Task: estimate the rev-vdW-DF2 result for the TS for inward diffusion of N at Rh(100) (the most weakly bound atom of an adsorbed layer of 5.2 N atoms/nm² (3 per cell), with the others left on the surface, between its most stable site up to 2.15 Å deep and that 2.15 to 4.3 Å deep).
Answer: z(N) − z(top atoms of clean surface) -2.17 angstrom, N–Rh nearest-neighbour distance 1.83 angstrom, minimum separation between this N and the remaining N adatoms 4.64 angstrom and Bader effective charge of N -0.73 e